orthorhombic WTiO4 [Cmmm], uniaxially strained by +2.4% along [010] | CHGNet 0.3.0 (machine-learned potential) (remark: doubtful: it relaxed to a cell whose proportions differ from the given one's by over 8%) | strain energy per atom 3.223 meV atom⁻¹ | longitudinal stress in uniaxial tension (+) or compression (−) 4.128 GPa
MgCu2 [I4/mmm], -1.5% uniaxial strain along [100] | DFT-PBE (remark: doubtful) | strain energy per atom -0.634 meV atom⁻¹
epsilon-FeSi [P213], +1% biaxial strain in the (111) plane, other dimensions held | MACE-MPA-0 (machine-learned potential) | strain energy per atom 2.894 meV atom⁻¹ | average in-plane stress (tensile positive) 4.213 GPa
ilmenite-type ZnSnO3, (0001) in-plane biaxial strain of +1% | PET-OMat-S (machine-learned potential) | strain energy per atom 2.272 meV atom⁻¹ | average in-plane stress (tensile positive) 3.122 GPa
vacancy-ordered double perovskite Cs2SnI6, (110) in-plane biaxial strain of -1% | PBE+D3 | strain energy per atom 0.688 meV atom⁻¹ | average in-plane stress (tensile positive) -0.240 GPa
ZrTe2, sheet, uniaxially strained by +1% along a shortest lattice vector | PET-OMAD-S (machine-learned potential) | strain energy per atom 0.643 meV atom⁻¹ | 2D uniaxial stress σ (positive in tension) 0.439 N/m
CdCl2 [R-3m], +4.5% biaxial strain in the (0001) plane, other dimensions held | PET-OMat-S+D3(BJ) (machine-learned potential) | strain energy per atom 21.43 meV atom⁻¹ | average in-plane stress (tensile positive) 2.779 GPa
monoclinic ordered CoGe0.5Si0.5 [P2_1], uniaxially strained by +1.2% along [001] | DFT-PBEsol | strain energy per atom 1.190 meV atom⁻¹ | longitudinal stress in uniaxial tension (+) or compression (−) 2.776 GPa
orthorhombic ordered PtGe0.5Si0.5 [Pmc2_1], uniaxially strained by +1.5% along [010] | MACE-MPA-0 (machine-learned potential) | strain energy per atom 1.567 meV atom⁻¹ | longitudinal stress in uniaxial tension (+) or compression (−) 2.110 GPa
hexagonal ordered Si0.5Ge0.5 [P-6m2], uniaxially strained by +1% along [11-20] | Tersoff (force field) | strain energy per atom 0.964 meV atom⁻¹ | longitudinal stress in uniaxial tension (+) or compression (−) 1.455 GPa
orthorhombic tridymite (SiO2) [C2221], -1.2% uniaxial strain along [100] | Tersoff (force field) | strain energy per atom 0.502 meV atom⁻¹ | longitudinal stress in uniaxial tension (+) or compression (−) -0.864 GPa
trigonal Ge7Si5 [P3m1], +3% biaxial (10-10) strain at constant perpendicular cell length | DFT (r2SCAN) | strain energy per atom 23.30 meV atom⁻¹ | average in-plane stress (tensile positive) 5.635 GPa